First-principles data

HgNaSe(010) slab [C2/m, #12], film thickness 13.4 Å by PET-OMat-S (machine-learned potential) -> E$_{surf}$ 0.2 J/m²
Al$_2$CuAu$_4$Mg(10$\bar{1}$0) slab [R$\bar{3}$m, #166], film thickness 3.9 Å by hybrid DFT (HSE06) (remark: doubtful: it includes the strain energy of another functional's geometry) -> E$_{surf}$ 1.0 J/m²
Ag6ZnGa5 [C2/m], (010) surface, 13.1 Å film by DFT (PBEsol) -> E$_{surf}$ 0.8 J/m²
Ag$_3$Te(311) slab [Pm$\bar{3}$m, #221], film thickness 7.7 Å by r2SCAN+SOC (remark: doubtful: it includes the strain energy of another functional's geometry) -> E$_{surf}$ 0.2 J/m²